Computed values

crystal  space group  functional  result
rhombohedral Bi1 Pd3 Sr2  R$\bar{3}$m  r²SCAN  unscreened Drude plasma frequency ħω_p 4.29 eV; minimum unscreened plasma energy over polarizations 3.59 eV; lowest-energy plasmon 10.17 eV; quasi-static Q$_{LSPR}$ (−ε$_{1}$/ε$_{2}$) at 633 nm 0.43; solar absorptivity of the opaque material 39 %; daylight transmittance of a 10 nm film 37 %
tetragonal Pd1 Rh2 Zr3  P4/mmm  r²SCAN  unscreened Drude plasma frequency ħω_p 5.62 eV; minimum unscreened plasma energy over polarizations 4.36 eV; lowest-energy plasmon 11.42 eV; quasi-static Q$_{LSPR}$ (−ε$_{1}$/ε$_{2}$) at 633 nm 0.67; solar absorptivity of the opaque material 37 %; daylight transmittance of a 10 nm film 47 %
tetragonal In1 S5 Sr4  I4  r2SCAN+rVV10  unscreened Drude plasma frequency ħω_p 1.53 eV; minimum unscreened plasma energy over polarizations 0.22 eV; lowest-energy plasmon 1.08 eV; onset of interband transitions 2.10 eV; spectral width of the transmission window above the plasmon 1.02 eV; solar absorptivity of the opaque material 79 %
orthorhombic Ca2 N1 Sn1  Cmcm  r²SCAN  unscreened Drude plasma frequency ħω_p 4.17 eV; minimum unscreened plasma energy over polarizations 0.35 eV; lowest-energy plasmon 2.67 eV; onset of interband transitions 0.44 eV; spectral width of the transmission window above the plasmon 0.00 eV; solar absorptivity of the opaque material 50 %
monoclinic Bi1 Sb5 Sc6  C2/m  r2SCAN+rVV10  unscreened Drude plasma frequency ħω_p 2.69 eV; lowest-energy plasmon 15.62 eV; solar absorptivity of the opaque material 55 %; daylight transmittance of a 10 nm film 28 %; bandwidth of hyperbolic dispersion 0.00 eV; average interband contribution to Im(ε) in the 800–2500 nm range 12
tetragonal C1 Ga2 V6  I4/mmm  r²SCAN  unscreened Drude plasma frequency ħω_p 2.26 eV; minimum unscreened plasma energy over polarizations 2.07 eV; solar absorptivity of the opaque material 43 %; daylight transmittance of a 10 nm film 21 %; average interband contribution to Im(ε) in the 800–2500 nm range 41
orthorhombic Cu2 Ni2 Ti1  Immm  r²SCAN  unscreened Drude plasma frequency ħω_p 4.28 eV; minimum unscreened plasma energy over polarizations 3.70 eV; lowest-energy plasmon 13.40 eV; solar absorptivity of the opaque material 41 %; daylight transmittance of a 10 nm film 18 %; bandwidth of hyperbolic dispersion 0.00 eV
orthorhombic Fe6 Ir1 Ni1  Cmmm  r²SCAN  unscreened Drude plasma frequency ħω_p 4.90 eV; minimum unscreened plasma energy over polarizations 4.59 eV; lowest-energy plasmon 15.37 eV; quasi-static Q$_{LSPR}$ (−ε$_{1}$/ε$_{2}$) at 633 nm 0.11; solar absorptivity of the opaque material 37 %; daylight transmittance of a 10 nm film 22 %
La4Te3S  R-3m  r2SCAN+rVV10  unscreened Drude plasma frequency ħω_p 2.85 eV; minimum unscreened plasma energy over polarizations 2.46 eV; lowest-energy plasmon 10.60 eV; solar absorptivity of the opaque material 51 %; daylight transmittance of a 10 nm film 72 %; bandwidth of hyperbolic dispersion 0.00 eV
orthorhombic Au10 Ba1 La1  Pmmm  r²SCAN  unscreened Drude plasma frequency ħω_p 4.85 eV; minimum unscreened plasma energy over polarizations 3.54 eV; quasi-static Q$_{LSPR}$ (−ε$_{1}$/ε$_{2}$) at 633 nm 0.67; solar absorptivity of the opaque material 36 %; daylight transmittance of a 10 nm film 47 %; bandwidth of hyperbolic dispersion 0.00 eV
tetragonal La4 Pd1 Zn3  P4/mmm  r²SCAN  unscreened Drude plasma frequency ħω_p 3.66 eV; minimum unscreened plasma energy over polarizations 2.65 eV; lowest-energy plasmon 11.51 eV; quasi-static Q$_{LSPR}$ (−ε$_{1}$/ε$_{2}$) at 633 nm 0.23; solar absorptivity of the opaque material 39 %; daylight transmittance of a 10 nm film 24 %
Zr6AuIn  Pm-3  r²SCAN  unscreened Drude plasma frequency ħω_p 3.17 eV; lowest-energy plasmon 15.65 eV; quasi-static Q$_{LSPR}$ (−ε$_{1}$/ε$_{2}$) at 633 nm 0.79; solar absorptivity of the opaque material 33 %; daylight transmittance of a 10 nm film 23 %; average interband contribution to Im(ε) in the 800–2500 nm range 58